First-principles data

* monoclinic MoO<sub>2</sub>(SeO<sub>3</sub>) [P2<sub>1</sub>/m, no. 11]: r2SCAN+rVV10 formation energy -1.50 eV/atom